Formula, Space group, Theory, Remark, Calculated E_g [eV]
CuPt6Rh, "C2/m, no. 12", HSE, -, 0.0
AgScSe3Sr, "Pnma, no. 62", r²SCAN, -, 1.2
CuF6La, "R-3m, no. 166", HSE, -, 4.0
CLa6NSn2, "Fm-3m, no. 225", r²SCAN, -, 0.0
K3ErSi3O8(OH)2, Pnma, HSE, 4f levels left out, 6.5
ordered Y2Se2.5S0.5, "C2/m, no. 12", HSE, -, 0.9
AlIr2TaY, "I-4m2, no. 119", r²SCAN, -, 0.0
CoIrMnTa, "Pmmm, no. 47", r²SCAN, -, 0.0
PbFe2O(BO3)2, R32, r2SCAN+U, -, 3.1
Bi4(BO3)4(O2), P-1, r²SCAN, -, 1.6
F8K2PaTl, "I-4m2, no. 119", r²SCAN, -, 3.5
CdCoF6Sr, "P-31c, no. 163", r2SCAN+U, -, 3.4
BaZnCoF6, C2/c, HSE, -, 5.0
F6IrK3, "P21/c, no. 14", r²SCAN, -, 3.1
SSeTi, "P63mc, no. 186", HSE, -, 0.3
FrCrTe2, R3m, HSE, -, 1.1